First-principles data

We ran DFT-LDA on the point defect Sb(Te) (site 1 of 4) in ordered Sn₀.₂Ge₀.₈Se₀.₂Te₀.₈ [Cm] (1 in every 12 substituted) (remark: doubtful: it includes the strain energy of another functional's geometry) and found that its substitution energy E_sub is 0.64 eV.
When AgCuCl₂(112̄0) [P3m1] (5.9-Å-thick slab) is calculated with GGA-PBEsol, the calculated bandgap is 1.51 eV.